Calculated properties

hybrid DFT (HSE06) predicts that Pb3TiO5 [P21/m] has a calculated band gap of 2.78 eV.